First-principles data

Calculations on Mn2SiGe in No. 4 with PET-OMat-S (machine-learned potential) yield a ΔHf of -0.28 eV per atom.